{"formula": "CH3OH(ad) → CH2OH(ad) + H(ad) on Cp/Ru(10-15) (Cp precoverage 1.8 × 10¹⁴ cm⁻²)", "case": "surface cell area 1.69 nm²", "xc": "optB88-vdW//rev-vdW-DF2", "remark": "the same calculation in rev-vdW-DF2 missed its lab check on clean surfaces' barriers; the barrier may be too high, as the path starts above the reactants' lowest state; the clean surface's cell may differ in width", "change in transition-state energy from the clean surface, with both energies relative to the gas [eV]": 0.46}
{"formula": "reaction Rh(EtCp)(cod)* → Rh(cyclo[C(CHCH3)CHCHCHCH])(cod)* + H* on Rh(111) precovered with 5.7 NH per nm²", "case": "1.57 nm² cell, cod: 1,5-cyclooctadiene", "xc": "RPBE//rev-vdW-DF2", "remark": "it binds differently on the clean surface", "change in transition-state energy from the clean surface, with both energies relative to the gas [eV]": 1.63}